Simulation summary

According to r²SCAN, an In atom (bonded to 4 O and 1 H; to 5 O without the defect; 2.04 Å from the defect) at an O vacancy holding one H (charge +1; as H on metal; the missing O was bonded to 1 In and 3 Zn; nearest metals Zn at 1.9 Å, Zn at 2.0 Å, In at 2.0 Å, Zn at 2.8 Å and Zn at 3.3 Å) in amorphous InGaZnO4 (remark: not checked against measurements; a learned potential made the glass; includes a lasting rearrangement of the glass; without the cell's charged background, about 0.2 eV higher per unit of positive charge; with the core hole its sign may differ) has an initial-state In 1s core-level shift (CLS) from the mean In binding energy in the defect-free film of 0.41 eV and an In 1s binding energy shift without final-state effects, relative to the same atom in the absence of the defect of 0.49 eV.